According to PBEsol, LaO₆Sc₂Y [P4/mmm, no. 123] has a heat of formation of -3.3 eV atom⁻¹.

According to MACE-MPA-0 (machine-learned potential), O₆PbSnTi₂ [P4mm, no. 99] has an average volume per atom of 15 A^3/atom.

At the PBE level, O₄SiTi [Cmmm, no. 65] (lattice parameters set to SiGeO₄ values) (remark: without LO-TO splitting) shows a highest phonon wavenumber at q = 0 (without LO–TO splitting) of 895 cm⁻¹.

At the PET-OMat-S (machine-learned potential) level, Co₈TaTi₂W [P3m1, no. 156] shows a heat of formation of -0.2 eV atom⁻¹.

According to PBE+D4, cubic perovskite AlLaO₃ (-1% biaxial strain parallel to (111)) (remark: doubtful) has a hole effective mass (harmonic mean over directions) of 0.910 m₀.

According to PBE, GaInSb₃Sc [I4mm, no. 107] has a density of 5.998 g/cc, an average distance from each atom to its closest neighbor of 2.894 angstrom, a lattice parameter a of 4.043 angstrom, a lattice parameter c of 20.15 angstrom and a mean distance between the antimony site and the 5 closest atoms of 2.948 angstrom.

At the MACE-MPA-0 (machine-learned potential) level, Ge₂NaZn₂ [I4/mmm, no. 139] (uniaxial [001] strain of +2%, laterally clamped) shows a lowest optical phonon frequency at Γ (imaginary shown as negative) of 23.76 cm⁻¹.

According to LDA, ideal beta-cristobalite GeO2 [Fd-3m] has a density of 2.763 g/cc. In experiments on GeO2 (phase not stated), the density is 4.228 g/cm³ (given as specific gravity).

At the vdW-DF-cx level, SSe₃TaW [P3m1, no. 156] (remark: doubtful: it includes the strain energy of another functional's geometry) shows a heat of formation of -0.8 eV atom⁻¹.

At the PBEsol level, ordered Cd₀.₇₅Zn₀.₂₅Te [P4̄3m, no. 215] shows a density of 5.822 g/cc, an average distance from each atom to its closest neighbor of 2.708 angstrom, a lattice parameter a of 6.386 angstrom and a mean distance between the tellurium site and the 4 closest atoms of 2.767 angstrom.

According to PBE, O₆Pb₂SnZr [R3m, no. 160] has an average volume per atom of 15 A^3/atom.

At the optB88-vdW level, zircon-type HfO₄Si (uniaxial [100] strain of +3.6%, laterally clamped) shows a hole effective mass (harmonic mean over directions) of 2.304 m₀.

At the PBEsol level, GeO₆Si₂ [C2, no. 5] shows an average volume per atom of 13 A^3/atom.

At the PBE+D3(BJ) level, TeCrO6 [Pm] shows an average volume per atom of 14 A^3/atom.

At the PET-OMat-S (machine-learned potential) level, GaO₄V [Cmmm, no. 65] (remark: without LO-TO splitting) shows a highest phonon wavenumber at q = 0 (without LO–TO splitting) of 767 cm⁻¹.

According to r²SCAN, MgSSeSn [P6̄m2, no. 187] (at 1.5 gigapascals) has a calculated direct band gap of 0.682 eV.